First-principles data

1. gaseous Ir(C2H4), name: (ethylene)iridium: PBE0-D3(BJ)//ωB97X-D3(BJ) (remark: not checked against measurements; a ground state's spin is unsure) adiabatic electron affinity EA_ad 0.64 eV, VDE (anion) 0.63 eV
2. gaseous AlH3(OMe2), name: (dimethyl ether)trihydridoaluminium: r²SCAN-D4//ωB97X-D3(BJ) (remark: not checked against measurements; the ion is at best metastable; a dipole-bound anion wouldn't show in this basis) AEA (anion consists of loosely bound fragments) -0.25 eV
3. gaseous (CH3)2NCHC(CH3)2OH: ωB97M-V//ωB97X-D3(BJ) (remark: not checked against measurements) adiabatic electron affinity EA_ad 0.21 eV
4. gaseous SeCl4, name: selenium tetrachloride: CCSD(T)//ωB97X-D3(BJ) adiabatic electron affinity EA_ad 3.57 eV
5. gaseous Mo(Me-amd), name: (N,N'-dimethylacetamidinato)molybdenum: B2GP-PLYP-D3(BJ)//ωB97X-D3(BJ) (remark: not checked against measurements; a ground state's spin is unsure) adiabatic electron affinity EA_ad 0.39 eV, VDE (anion) 0.59 eV
6. gaseous ZnHPh, name: hydrido(phenyl)zinc: r²SCAN-D4//ωB97X-D3(BJ) (remark: not checked against measurements; the ion is at best metastable) adiabatic electron affinity EA_ad -0.09 eV, VDE (anion) 0.73 eV
7. gaseous CH3CH2C(O)CH2: ωB97M-V//ωB97X-D3(BJ) (remark: not checked against measurements) adiabatic electron affinity EA_ad 1.71 eV
8. gaseous HfCl2(SMe), name: dichloro(methanethiolato)hafnium: ωB97M-V//ωB97X-D3(BJ) (remark: not checked against measurements; a ground state's spin is unsure) adiabatic electron affinity EA_ad 1.13 eV
9. gaseous Se(tBu), name: (tert-butyl)selenium: ωB97M-V//ωB97X-D3(BJ) (remark: not checked against measurements) adiabatic electron affinity EA_ad 1.85 eV
10. gaseous AlMe2(NEtMe), name: (ethylmethylamido)dimethylaluminium: CCSD(T)//ωB97X-D3(BJ) (remark: not checked against measurements; the ion is at best metastable) adiabatic electron affinity EA_ad -0.16 eV, VDE (anion) 0.47 eV
11. gaseous C7H4N (SMILES N#Cc1cc[c]cc1): ωB97M-V//ωB97X-D3(BJ) (remark: not checked against measurements) adiabatic electron affinity EA_ad 1.82 eV
12. gaseous CF3CHFCHF2, name: 1,1,1,2,3,3-hexafluoropropane: CCSD(T)//ωB97X-D3(BJ) (remark: not checked against measurements) adiabatic electron affinity (AEA) with a strongly stretched anion geometry -0.04 eV, vertical detachment energy of the anion (strongly elongated geometry) 3.04 eV
13. gaseous SiFCl, name: chlorofluorosilylene: PBE0-D3(BJ)//ωB97X-D3(BJ) (remark: this method's mean absolute error is over its lab check's limit) adiabatic electron affinity EA_ad 0.90 eV
14. gaseous IrBr, name: iridium monobromide: B2GP-PLYP-D3(BJ)//ωB97X-D3(BJ) (remark: not checked against measurements; includes a large, rough spin-orbit shift; a ground state's spin is unsure) adiabatic electron affinity EA_ad 1.94 eV, VDE (anion) 2.11 eV
15. gaseous CH3NCCHC(CH3)NCH3: ωB97M-V//ωB97X-D3(BJ) (remark: not checked against measurements) adiabatic electron affinity EA_ad 0.06 eV
16. gaseous Hf(EtCp)(NMe2)2, name: bis(dimethylamido)(ethylcyclopentadienyl)hafnium: r²SCAN-D4//ωB97X-D3(BJ) (remark: not checked against measurements; more diffuse functions might bind the anion more) adiabatic electron affinity EA_ad 0.10 eV, VDE (anion) 0.14 eV
17. gaseous GeEt3Cl, name: chlorotriethylgermane: r²SCAN-D4//ωB97X-D3(BJ) (remark: not checked against measurements; the ion is at best metastable; a dipole-bound anion wouldn't show in this basis) adiabatic electron affinity EA_ad -0.20 eV
18. gaseous AlH(OMe)2, name: hydridodimethoxoaluminium: r²SCAN-D4//ωB97X-D3(BJ) (remark: not checked against measurements; the ion is at best metastable) adiabatic electron affinity EA_ad 0.20 eV, VDE (anion) 1.13 eV
19. gaseous H2S2, name: disulfane: PBE0-D3(BJ)//ωB97X-D3(BJ) (remark: this method's mean absolute error is over its lab check's limit) adiabatic electron affinity EA_ad 0.73 eV
20. gaseous TaCl3(NMe2), name: trichloro(dimethylamido)tantalum: r²SCAN-D4//ωB97X-D3(BJ) (remark: not checked against measurements; a ground state's spin is unsure) adiabatic electron affinity EA_ad 1.00 eV, VDE (anion) 1.54 eV
21. gaseous ZnCl(dmp), name: chloro(3-dimethylaminopropyl)zinc: ωB97M-V//ωB97X-D3(BJ) (remark: not checked against measurements; the ion is at best metastable; a dipole-bound anion wouldn't show in this basis) adiabatic electron affinity EA_ad -0.24 eV
22. gaseous MoCl2(PMe3), name: dichloro(trimethylphosphine)molybdenum: ωB97M-V//ωB97X-D3(BJ) (remark: not checked against measurements; a ground state's spin is unsure) adiabatic electron affinity EA_ad 0.87 eV, VDE (anion) 1.54 eV
23. gaseous CH3CH2CHNHCH(CH3)CH2CH3: ωB97M-V//ωB97X-D3(BJ) (remark: not checked against measurements; the ion is at best metastable) adiabatic electron affinity EA_ad -0.25 eV
24. gaseous SnH3(NH2), name: amidotrihydridotin: B2GP-PLYP-D3(BJ)//ωB97X-D3(BJ) (remark: not checked against measurements; the ion is at best metastable) adiabatic electron affinity EA_ad -0.36 eV, VDE (anion) 0.88 eV
25. gaseous NiI, name: nickel monoiodide: ωB97M-V//ωB97X-D3(BJ) (remark: not checked against measurements; the double hybrid and the other functionals disagree; a ground state's spin is unsure) adiabatic electron affinity EA_ad 1.36 eV
26. gaseous CH3OCFCF2CF3: ωB97M-V//ωB97X-D3(BJ) (remark: not checked against measurements) adiabatic electron affinity EA_ad 1.63 eV
27. gaseous Si(CF3)F2, name: difluoro(trifluoromethyl)silicon: ωB97M-V//ωB97X-D3(BJ) adiabatic electron affinity EA_ad 2.82 eV
28. gaseous BCl2(NSi2H6), name: dichloro(disilylamino)borane: r²SCAN-D4//ωB97X-D3(BJ) (remark: not checked against measurements; the ion is at best metastable) adiabatic electron affinity EA_ad 0.25 eV, VDE (anion) 1.93 eV
29. gaseous YF, name: yttrium monofluoride: r²SCAN-D4//ωB97X-D3(BJ) (remark: not checked against measurements; more diffuse functions might bind the anion more) adiabatic electron affinity EA_ad 0.71 eV, VDE (anion) 0.75 eV
30. gaseous Hf(NEt2)2, name: bis(diethylamido)hafnium: PBE0-D3(BJ)//ωB97X-D3(BJ) (remark: not checked against measurements; more diffuse functions might bind the anion more) adiabatic electron affinity EA_ad 0.18 eV, VDE (anion) 0.27 eV
31. gaseous ZrF2(OH)2, name: difluorodihydroxozirconium: r²SCAN-D4//ωB97X-D3(BJ) (remark: not checked against measurements; the ion is at best metastable; a dipole-bound anion wouldn't show in this basis) adiabatic electron affinity EA_ad -0.02 eV
32. gaseous TaO(OMe)3, name: trimethoxooxotantalum: ωB97M-V//ωB97X-D3(BJ) (remark: not checked against measurements; the ion is at best metastable) adiabatic electron affinity EA_ad -0.25 eV, VDE (anion) 1.38 eV